DFT results

Hf$_3$ZrO$_8$ in P$\bar{4}$m2, (110) plane strained biaxially by -2% by r²SCAN -> calculated smallest direct gap 4.854 eV
KCr$_2$F$_7$ in Cmmm by r²SCAN (remark: not the ground state) -> largest spin moment on one atom 2.563 μB
YZnAl in P6$_3$/mmc, fixed YZnSn cell by r²SCAN -> density of states within about 0.4 eV of the Fermi level 0.601 states/eV per atom
VFeGaC in P$\bar{3}$m1 by GGA-PBEsol -> bulk modulus 197 GPa